Simulation summary

When monoclinic LiAg₃Cu₂P₂S₈ [C2, #5] is calculated with PBEsol, the excess enthalpy over a mechanical mixture of Aem2 Ag₂CuPS₄ and Aem2 Li₂CuPS₄ is -3.524 meV atom⁻¹.
When orthorhombic LiAgCuPS₄ [Aem2, #39] is calculated with sX-LDA (remark: doubtful: it includes the strain energy of another functional's geometry), the excess enthalpy over a mechanical mixture of Aem2 Ag₂CuPS₄ and Aem2 Li₂CuPS₄ is 9.803 meV atom⁻¹.